Simulation summary

Task: estimate the transition-state theory with Eckart tunneling on PBE0-D3(BJ)//ωB97X-D3(BJ) result for the gas-phase formation of SiH2ClI and AlClI2 from SiH2Cl2 and AlI3 via ligand exchange (remark: not checked against measurements).
Answer: log10 of the high-pressure-limit rate constant (cm³ molecule⁻¹ s⁻¹) at 100 °C -19.8, log10 of the high-pressure-limit rate constant (cm³ molecule⁻¹ s⁻¹) at 200 °C -18.8, log10 of the high-pressure-limit rate constant (cm³ molecule⁻¹ s⁻¹) at 300 °C -18.1 and log10 of the high-pressure-limit rate constant (cm³ molecule⁻¹ s⁻¹) at 400 °C -17.6

Task: estimate the PBE0-D3(BJ)//ωB97X-D3(BJ) result for the gas-phase dissociative ionization e⁻ + HfCp2(OMe)2 → HfCp2(OMe)⁺ + OCH3 + 2 e⁻ (remark: not checked against measurements).
Answer: thermochemical onset at 0 K 9.50 eV